LiSr<sub>8</sub> [I4/mmm, No. 139] / r²SCAN / calculated band gap 0.00 eV
low-temperature argyrodite Ag<sub>9</sub>GaSe<sub>6</sub> / r²SCAN / energy of the cheapest swap of two unlike atoms 1.95 eV
Ag<sub>13</sub>In<sub>2</sub> [P-1, No. 2] / r²SCAN / calculated band gap 0.00 eV
Ag<sub>24</sub>FeSb<sub>7</sub>O<sub>32</sub> [P1, No. 1] / HSEsol / calculated band gap 1.25 eV
TaPd<sub>2</sub> [Immm, No. 71], (015) surface plane / r²SCAN / work function 4.63 eV
CaMgGe [Pnma, No. 62] / r²SCAN / magnetic moment 0.00 μB/atom
V<sub>4</sub>AlC<sub>3</sub> MAX phase [P6<sub>3</sub>/mmc, No. 194], neutral Al monovacancy, Al-rich / r²SCAN / formation energy 2.54 eV
Ca<sub>5</sub>Ni<sub>9</sub>As<sub>7</sub> [P-6, No. 174] / r²SCAN / volume 16.7 Å³/atom
langasite-type La<sub>3</sub>Ga<sub>5</sub>SnO<sub>14</sub> / r²SCAN, harmonic / lowest optical phonon at Γ (negative if imaginary) by r2SCAN -21 cm⁻¹ / highest phonon at Γ without the LO shift by r2SCAN 756 cm⁻¹ / lowest phonon among the waves that double the cell (negative if imaginary) by r2SCAN 50 cm⁻¹ / most imaginary phonon (negative, or 0 if there is none) by r2SCAN -21 cm⁻¹ / top of the phonon spectrum by r2SCAN 756 cm⁻¹
HfNb3C4 [R-3m] / r²SCAN / density 9.10 g/cm³ / energy above competing phases 4 meV/atom / cohesive energy 7.77 eV/atom / states at Fermi level 0.32 per eV per atom
Ce<sub>2</sub>AlGe<sub>6</sub> [C2/m, No. 12] / r²SCAN / density 6.43 g/cm³ / energy above competing phases -2 meV/atom / cohesive energy 4.36 eV/atom / states at Fermi level 0.31 per eV per atom
Mn<sub>15</sub>Ni<sub>16</sub>Sn [Fm-3m, No. 225] / r²SCAN / density 7.73 g/cm³ / energy above competing phases 17 meV/atom / cohesive energy 4.21 eV/atom / states at Fermi level 0.64 per eV per atom
MgZn<sub>3</sub>Se<sub>4</sub> [I-42m, No. 121] / HSE06 with spin-orbit coupling where it matters, averaged at 300 K, over all directions / mean hole mass in HSE06 0.77 mₑ
Cs2SiB4O9 [C2] / r²SCAN / volume 14.2 Å³/atom
La<sub>3</sub>AgSn<sub>3</sub> [C2/m, No. 12] / r²SCAN / bulk modulus 60 GPa
Y2NiGaSi5 [Amm2] / r²SCAN / formation energy -0.50 eV/atom
MgHg<sub>2</sub>Se<sub>2</sub>S [Cmc2<sub>1</sub>, No. 36], (100) surface plane / r²SCAN+rVV10 / surface energy 0.29 J/m2
KZnP [P6<sub>3</sub>/mmc, No. 194] / derived from HSE06, and from the study of doping limits (r²SCAN, against HSE06's band edges) / span between the two doping limits 2.82 eV
Cu<sub>2</sub>HgSiS<sub>4</sub> [Pmn2<sub>1</sub>, No. 31] / r²SCAN / binding energy of a hydrogen-like donor 20.0 meV / orbital radius of a hydrogen-like donor 29.2 Å / static permittivity that screens a point charge 12.4
aluminium arsenide / G0W0 with the Wannier-Mott model (from r²SCAN) (remark: estimated for the indirect exciton, with the direct one at 3.23 eV, and with the binding by the Wannier-Mott model) / calculated optical gap by G0W0 and the Bethe-Salpeter equation 2.42 eV [measured: band gap 2.16 eV (cubic, indirect)]
FeZr3I3 [P21/m] / r²SCAN+rVV10 / volume 27.4 Å³/atom
ErBiO<sub>3</sub> [Ibca, No. 73] / HSE06 (remark: 4f moments left out) / magnetic moment 0.00 μB/atom
Mg2MnWO6 [R3], (11-20) surface / r²SCAN (remark: with the H2O split) / adsorption energy of H2O on a metal or metalloid ion -2.34 eV / adsorption energy of CO on a metal or metalloid ion less that of H2O 1.88 eV
CdInCrS4 [Imma] / r²SCAN / density 4.54 g/cm³ / energy above competing phases 24 meV/atom / cohesive energy 3.57 eV/atom